DFT results

With r2SCAN+rVV10, we obtain for ordered In0.25Al0.75Sb (Pmn21, No. 31) a net magnetization of 0.0 μ_B/atom. With r2SCAN, we obtain for Zr4Ni2O (Fd-3m, No. 227) a formation energy per atom of -1.1 eV per atom. With r2SCAN, we obtain for Al35CmN36 (P3m1, No. 156) a modulus of elasticity in shear of 123 GPa and a Young modulus of 308 GPa. With r2SCAN, we obtain for LiScRuTe (F-43m) a net magnetization of 0.0 μ_B/atom. With r2SCAN+rVV10, we obtain for Mg2Tc(BF4)6 (P-1, No. 2) a mass density of 2.95 g cm⁻³, an energy relative to the most stable decomposition products of 29 meV atom⁻¹ and a cohesive energy of 5.20 eV per atom. With r2SCAN+rVV10, we obtain for Pd3Pb3Bi4 (Immm) (no spin) an average volume per atom of 26 A^3/atom. Calculations on La2Nb3C5 (Pmmn, No. 59) with r2SCAN yield an average volume per atom of 15 A^3/atom. With r2SCAN, we obtain for a Be3Al4O9(1 0 0) slab (P-1, No. 2) (remark: may be polar) a surface energy σ of 1.8 J/m2. With r2SCAN+U, we obtain for Fe2(SeO3)2(SeO4) (P-1, No. 2) a net magnetization of 0.0 μ_B/atom. With r2SCAN, we obtain for a RhHfF7(1 0 -1) slab (P21/c, No. 14) a surface energy σ of 1.0 J/m2. Calculations on BaOs2B2 (I4/mmm, No. 139) with r2SCAN yield a net magnetization of 0.0 μ_B/atom. With G0W0 with spin-orbit coupling, we obtain for BiSbO2S (P21/m, No. 11) a calculated energy gap of 2.0 eV. Calculations on MnPtB (Cmcm, No. 63) with r2SCAN yield an average volume per atom of 12 A^3/atom. Calculations on Lu2CdSe4 (Pnma) with r2SCAN+rVV10 yield an average volume per atom of 27 A^3/atom. Calculations on BaReO3 (P63/mmc, No. 194) with HSE06 yield a calculated energy gap of 2.3 eV. With r2SCAN, we obtain for Y4Rh3Pt9 (Pm-3m) a modulus of elasticity in shear of 79 GPa and a Young modulus of 207 GPa. With r2SCAN+rVV10, we obtain for Tl3SbTeS2 (Cm) a mass density of 7.29 g cm⁻³, an energy relative to the most stable decomposition products of 42 meV atom⁻¹ and a cohesive energy of 2.99 eV per atom. With r2SCAN, we obtain for Na3B4C32 (P2/m, No. 10) a bulk modulus B0 of 108 GPa. Calculations on the (110) surface of Mg18Cd5SnTe24 (P2) with r2SCAN (remark: may be polar) yield a surface energy σ of 0.4 J/m2. With r2SCAN, we obtain for Ba3Ge4Se (I4/mcm, No. 140) a formation energy per atom of -1.1 eV per atom. Calculations on ordered V3Ge0.5Si0.5 (Pm-3, No. 200) with r2SCAN yield a mean E_vac for a set of vacancies of 2.26 eV. Calculations on a CuGaTeS(1 1 0) slab (Cc, No. 9) with r2SCAN+rVV10 yield a surface energy σ of 0.6 J/m2. Calculations on a Hf4Ge2N3(0001) slab (P-3m1, No. 164) (slab: large) with the study of adsorption in BEEF-vdW (on RPBE's structures) yield a BEEF-vdW ensemble uncertainty in the H adsorption energy of 0.11 eV, a standard deviation σ_BEEF of the binding energy of adsorbed OH of 0.15 eV and a BEEF-vdW ensemble uncertainty in the adsorption energy difference between H and OH of 0.10 eV. With r2SCAN, we obtain for PaVO5 (P21/c) an average volume per atom of 14 A^3/atom. Calculations on Y7SbI24 (R3, No. 146) with r2SCAN+rVV10 yield a net magnetization of 0.0 μ_B/atom. Calculations on YAl3Se6 (P-31c, No. 163) with r2SCAN+U ΔSCF, scaled to measurement yield an E_abs(Ce³⁺, lowest 4f→5d) of 2.86 eV and an emission energy Eem of the 5d → 4f transition of Ce³⁺ of 2.73 eV. Calculations on LiRu2O4 (Pnma) with r2SCAN yield an average volume per atom of 10 A^3/atom. Calculations on a CsSc2SnTe2(01-11) slab (P-3m1, No. 164) with r2SCAN yield a WF of 2.9 eV. With r2SCAN+U+rVV10, we obtain for TiVO4(OH) (P21/c, No. 14) a mass density of 3.44 g cm⁻³ and an energy relative to the most stable decomposition products of 38 meV atom⁻¹. Calculations on LaTaO4 (P21, No. 4) with DD-r2SCANH with spin-orbit coupling yield an excess of the smallest direct bandgap over the fundamental bandgap at the DD-r2SCANH level of 0.01 eV. With HSE06, we obtain for Al2CS (P-4m2) a calculated energy gap of 1.2 eV. With GW (G0W0 from r2SCAN), we obtain for MgSi5P2 (P-4m2, No. 115) a calculated energy gap of 1.1 eV.